trigonal Al3N2P (P3m1); PBE; atomic volume: 13.5 A^3/atom
orthorhombic W5Mo2 (Fmmm), uniaxially strained by +1.2% along [010]; MACE-MPA-0 (machine-learned potential); energy difference ΔE with respect to the unstrained lattice: 2.560 meV atom⁻¹; uniaxial tensile stress (negative in compression): 4.275 GPa